Simulation summary

compound & case & method & remark & pre-reactive complex energy relative to the separated reactants (free molecule and empty glass) [eV] \\
\hline
As2Se3 in non-crystalline form & reaction As-As + HCl → As-Cl + H-As of one molecule with one As-As bond, at one 2.53 Å bond picked for a low product, with the attacked As bonded to 2 Se and 1 As, and the leaving As to 1 Se and 2 As at angles of 85° and 95° to the bond & r2SCAN+rVV10 & not checked against measurements; a learned potential made the glass & 0.03 \\